Simulation summary

Sn substituting for As in In2Al2P3As [Cm] (1 in 4) was studied in DSH, where its calculated width of the largest electronic gap close to E_F equals 0.702 eV and its calculated electronic gap between occupied and empty levels equals 0.000 eV.
Mn12W2CrFe [Imm2] was studied in PBEsol, where its formation energy per atom equals 0.1 eV per atom.
The (101) face of TaNb₂Ge₂ [#127] (9.4-Å-thick slab) was studied in rev-vdW-DF2, where its electronic DOS in a window of about ±0.2 eV centered on the Fermi energy equals 0.610 states/eV per atom.
AgCuAlGaSe₄ [#6] was studied in PBEsol+D3(BJ), where its volume per atom equals 23 Å^3/atom.
Au₄Cu₃In [#12] was studied in AM05, where its electronic DOS in a window of about ±0.4 eV centered on the Fermi energy equals 0.300 states/eV per atom.
Within HSE06, a neutral Y monovacancy in YSc₃Ni₄ [#166] (32-atom cell, chemical potentials of the pure elements) (remark: doubtful: it includes the strain energy of another functional's geometry) is found to have a ΔE_f of 3.0 eV.
The (110) face of Hf₂RuRh [#123] (9.1-Å-thick slab) was studied in MACE-MPA-0 (machine-learned potential), where its surface energy γ equals 1.7 J/m^2.
Within MACE-MPA-0 (machine-learned potential), Ni2CuTe4S2 [Cm] (remark: doubtful: it includes the strain energy of another functional's geometry) is found to have a formation energy per atom of -0.1 eV per atom.
A Li-for-Nb substitution (3-fold site) in Nb₄AlC₃ [#194] (4.17% Li substitution) was studied in PBEsol, where its electronic DOS in a window of about ±0.4 eV centered on the Fermi energy equals 0.289 states/eV per atom.
Within PBEsol, the (010) face of Cu₂CdSiS₃Se [#8] (7.7-Å-thick slab) is found to have a surface energy γ of 0.6 J/m^2.
A neutral N monovacancy (next to 1 Ge, 2 Y and 1 Zn) in YZnGeN₃ [#9] (36-atom simulation cell) was studied in HSE06, where its calculated width of the largest electronic gap close to E_F equals 1.435 eV, its calculated electronic gap between occupied and empty levels equals 0.871 eV, its net spin magnetic moment per cell equals 1 μ_B and its largest atomic spin magnetic moment equals 0.064 μ_B.
BiSb3Te6 [P21/m] was studied in PBEsol, where its volume per atom equals 33 Å^3/atom.